DFT results

| compound | space group | system | method | remark | segregation energy at the site closest to the fault plane (negative = bound) [eV] | ΔE_seg (most favorable site near the fault, negative = segregation favored) [eV] |
|---|---|---|---|---|---|---|
| cubic ruthenium aluminide | Pm-3m | Sc substituting for Ru at the (110) antiphase boundary, with a shift of 1/2[1-11], after sliding sideways from the ideal structure | PBEsol on r2SCAN geometries | not checked against measurements | 0.055 | -0.034 |